Computed values

1. amorphous SiO$_{2}$ with 4.1 OH per 100 Å² of surface, pentakis(dimethylamido)tantalum adsorbed on a full inhibitor layer of bis(dimethylamino)dimethylsilane (bound by SiMe2(NMe2)2 + H* → SiC4H12N* + C2H7N; 2.1 per nm²), less one molecule per cell,, A = 1.45 nm², P = 10 Pa: transition-state theory on ωB97M-V//r2SCAN+rVV10 (remark: not checked against measurements; one patch of a glass that a learned potential made; the reference layer relaxed to a lower form; the slab has a lower form; with estimated vibrations) log10 of the equilibrium fractional coverage of the molecular (non-dissociated) precursor state at 250 °C, ignoring its reactions -7.4
2. amorphous Si$_{3}$N$_{4}$, surface groups: 4.3 NH$_{2}$/nm² + 4.3 NH/nm², Mo(CO)6 adsorbed on a full inhibitor layer of trichloro(propyl)silane (bound by Si(nPr)Cl3 + H* → SiC3H7Cl2* + HCl; 2.6 per nm²), A = 1.16 nm², P = 10 Pa: transition-state theory on HSE06-D3(BJ)//r2SCAN+rVV10 (remark: not checked against measurements; one patch of a glass that a learned potential made; the slab has a lower form; with estimated vibrations) log10 of the equilibrium fractional coverage of the molecular (non-dissociated) precursor state at 250 °C, ignoring its reactions -7.0